At the ωB97X-D3(BJ) level, gaseous WCl5(py) (name: pentachloro(pyridine)tungsten) shows a shortest W-Cl distance (center to ligand) of 2.258 Å, a longest W-Cl distance (center to ligand) of 2.324 Å, a W-N distance of 2.273 Å, a smallest Cl-W-Cl angle of 90 degrees, a largest Cl-W-Cl angle of 178 degrees and a smallest Cl-W-N angle of 81 degrees.